Calculated properties

## Rb2PdI2Br4 [#139]
r2SCAN+SOC results
remark: The undoped crystal's own electrons and holes change the coefficient by 10 μV/K or more up to 10¹⁸ per cm³ at 300 K, up to 10¹⁹ at 600 K and up to 10²⁰ at 900 K, and the second set's often at heavier doping and lower temperature too. Those values, of which some even have their sign reversed, hang on the gap, and on giving electrons and holes the same relaxation time. r2SCAN usually makes a gap too narrow. HSE06 gives these bands a gap of 0.85 eV
ratio of electrical conductivity to relaxation time at 300 K without doping: 0.0097 ×10¹⁸ per Ω m s
ratio of electrical conductivity to relaxation time at 600 K without doping: 0.51 ×10¹⁸ per Ω m s
ratio of electrical conductivity to relaxation time at 900 K without doping: 2.6 ×10¹⁸ per Ω m s